Simulation summary

Compound & Symmetry & Theory & Mixing energy relative to Ga₂PAs and Ga₂PSb in the Cm structure [meV/atom] \\
\hline
Ga₆P₃Sb₂As & Cm, No. 8 & HSE06 & 3.266 \\